DFT results

## C₂H₄ on θ = 0.25 ML O (fcc hollows, 2×2) on Ir(111), intact molecule, surface coverage 0.98 nm^-2
rev-vdW-DF2 results
shortest C_ads–Ir_surf bond distance: 2.21 Å